* Nb6 supported on trimethylsilylated α-cristobalite SiO2(101) with OSiMe3 and OH surface densities of 2.4 and 2.4 nm⁻², respectively, most stable configuration found, no reaction with the surface: HSE06+D3(BJ)//r2SCAN+rVV10 (remark: the same calculation in r2SCAN+rVV10 missed its lab check; an atom lies within the surface; may include a change of the surface itself; rests on an intact structure that is metastable against reacting with the surface) energy released per atom when isolated adatoms aggregate into the cluster (positive if exothermic) 2.94 eV